YHSe (P6̄m2, #187), at 300 kelvin / r2SCAN / phonon frequency below which 50% of the heat is carried for a grain size of 100 nm: 119 cm^-1 / phonon frequency below which 90% of the heat is carried for a grain size of 100 nm: 174 cm^-1
Sb2Si3O9 (P63/m) / r²SCAN+rVV10 / average phonon frequency of the Sb atoms: 167 cm^-1 / average phonon frequency of the Si atoms: 593 cm^-1 / average phonon frequency of the O atoms: 497 cm^-1
MgBeSe2 (I-42d) / r2SCAN / static dielectric constant ε0: 8
FeInF6 (R-3) / r²SCAN+U / shortest Fe–F distance: 1.94 Å / shortest In–F distance: 2.08 Å